1. Mo$_3$VSeTe$_7$ (space group No. 156), bromine dopant on a tellurium site (Br$_{\mathrm{Te}}$) (site 6 of 7), 1 in every 21 substituted: r2SCAN+rVV10 (remark: doubtful) net spin magnetic moment per cell 4 Bohr magnetons, maximum local spin moment 1.562 Bohr magnetons
2. CrSeBr, antimony dopant on a selenium site (Sb$_{\mathrm{Se}}$) in a sheet, 1 in every 12 substituted: GGA-PBEsol (remark: doubtful: the moment doesn't fit the electron count, so bands are partly filled on this k-mesh) net spin magnetic moment per cell 35.22 Bohr magnetons, maximum local spin moment 2.895 Bohr magnetons
3. YMn3Al4O12 (space group Im-3, no. 204), Cd on the Mn site (Cd_Mn), sublattice concentration 1/6: GGA-PBEsol (remark: not the ground state; doubtful) net spin magnetic moment per cell 19 Bohr magnetons
4. FeCoAl$_2$ (space group No. 51), tin dopant on an aluminum site (Sn$_{\mathrm{Al}}$) (next to 2 Co and 6 Fe), 1 in every 16 substituted: LDA (remark: doubtful: the result may owe much to the strain of another method's geometry) net spin magnetic moment per cell 3.491 Bohr magnetons, maximum local spin moment 1.159 Bohr magnetons
5. Ti2Pt2InSb (space group I-42d), neutral Ti-on-Pt antisite, 24-atom cell: r²SCAN net spin magnetic moment per cell 4.02 Bohr magnetons, maximum local spin moment 1.305 Bohr magnetons
6. β-Lu$_2$Si$_2$O$_7$, manganese dopant on a lutetium site (Mn$_{\mathrm{Lu}}$), 1 in every 6 substituted: GAM net spin magnetic moment per cell 4 Bohr magnetons, maximum local spin moment 3.863 Bohr magnetons
7. Ni$_7$Sn (space group No. 225), platinum dopant on a nickel site (Pt$_{\mathrm{Ni}}$) (next to 12 Ni), 1 in every 28 substituted: GGA-PBEsol (remark: doubtful) net spin magnetic moment per cell 8.934 Bohr magnetons
8. VRh$_2$Ga (space group No. 139), silver dopant on a rhodium site (Ag$_{\mathrm{Rh}}$), 1 in every 16 substituted: GGA-PBEsol (remark: doubtful) net spin magnetic moment per cell 3.145 Bohr magnetons
9. RuTlF$_6$ (space group No. 148), iridium dopant on a ruthenium site (Ir$_{\mathrm{Ru}}$), 1 in every 4 substituted: LC-ωPBE net spin magnetic moment per cell 11 Bohr magnetons, maximum local spin moment 1.951 Bohr magnetons
10. La$_2$TaNbO$_8$ (space group No. 5), arsenic dopant on an oxygen site (As$_{\mathrm{O}}$) (site 1 of 4), 1 in every 16 substituted: SCAN net spin magnetic moment per cell 1 Bohr magnetons, maximum local spin moment 0.364 Bohr magnetons
11. RbCrC2O6 (space group R-3), B substituting for C, 1 in 8: r2SCAN+rVV10 net spin magnetic moment per cell 11 Bohr magnetons, maximum local spin moment 2.583 Bohr magnetons
12. SnGe2Si3N8 (space group R-3m), O substituting for N (next to 1 Ge and 3 Si), 1 in 16: r²SCAN net spin magnetic moment per cell 0.999 Bohr magnetons, maximum local spin moment 0.178 Bohr magnetons